Cr$_{4}$O$_{3}$F$_{9}$ [P1] by r2SCAN+U => energy above hull 86 meV/atom, density 3.92 g/cm³